HSE06 at r²SCAN's lattice gives a complex of a substitutional Cl impurity at the O site and a substitutional Mg impurity at the Zr site in monoclinic ZrO2 (P21/c, no. 14) (charge +3, at a 3-fold site of O, C1 symmetry) a mean Cl–O distance (defect Cl to 2 O neighbours) of 1.595 angstrom.